{"compound": "LaLuCo2Si2", "space_group": "Imma", "method": "rev-vdW-DF2", "density of states within about 0.4 eV of the Fermi level [states/eV per atom]": 0.615}